Computed values

| Crystal | Case | Functional | Remark | Result |
|---|---|---|---|---|
| otherwise H-covered Ge(001)-2×1 | reaction CH3* + H* → CH4(g) (recombinative desorption) at neighbouring atoms of two dimers in one row (Ge-CH3 and Ge-H), 2.56 nm² cell | rev-vdW-DF2//r2SCAN+rVV10 | r2SCAN+rVV10 missed its lab check on barriers | barrier height 2.22 eV; reverse activation barrier measured from the adsorbed final state 1.48 eV |
| amorphous SiO2 surface with 1.4 free OH/nm² | etch step (*O)SiF3 + HF(g) + H2O(g) → *OH + H2O(g) + SiF4(g) (HF breaking the last Si-O back bond, with H2O as the proton's relay; once the site has reacted with 2 HF), initial coordination shell of the reacting Si: 3 F at 1.56, 1.57 and 1.58 Å plus 1 O at 1.59 Å, scissile bond 1.59 Å, supercell area 1.45 nm² | RPBE//r2SCAN+rVV10 | r2SCAN+rVV10 missed its lab check on barriers; a higher saddle may lie on the way; one patch of a glass that a learned potential made; one site of one small amorphous model; the barrier may be largely the molecule's release from another site; the saddle covers only a later part of the step; the surface is metastable, as it has a lower form | Ea (from the adsorbed state) 1.45 eV; largest forward energy span between any two states of the reaction profile, including desorption 1.45 eV |